| Crystal | Space group | Case | Method | Remark | Result | measured |
|---|---|---|---|---|---|---|
| Ti$_{2}$CuPd$_{5}$ | I4/mmm | biaxially strained by -1.2% in the (001) plane | EAM (force field) | - | volume per atom 15.3 Å^3/atom | - |
| ZrPd3Au2 | Cmmm | - | r2SCAN meta-GGA | - | volume per atom 16.5 Å^3/atom | - |
| Ca$_{4}$Nb$_{2}$S$_{9}$ | P6$_{3}$/m | - | MACE-MPA-0 (machine-learned potential) | - | lowest Γ-point phonon frequency excluding acoustic modes (imaginary reported as negative) -114.8 cm-1 | - |
| SnO2 | I4/m | on the lattice of PbO2 | DFT (PBEsol) | without LO-TO splitting | highest optical phonon frequency at Γ 579 cm-1 | unstrained SnO2 (rutile, P42/mnm): highest zone-centre phonon = 777 cm⁻¹ (single crystal, B2g mode) |
| BaV$_{2}$PdO$_{8}$ | P-3 | biaxially strained by -2% in the (11-20) plane | DFT (PBEsol) | - | static ε$_{r}$ 12.0 | - |
| CuAsS | P-3m1 | biaxially strained by -2.4% in the (10-10) plane | HSE06 hybrid DFT | - | calculated band gap 0.00 eV | - |
| ordered Ga$_{0.25}$Al$_{0.75}$P$_{0.75}$Sb$_{0.25}$ | Cm | at 2 GPa | HSE06 hybrid DFT | - | calculated band gap 1.08 eV | - |
| LaAuSi | P63mc | - | HSE06 hybrid DFT | - | volume per atom 23.3 Å^3/atom | - |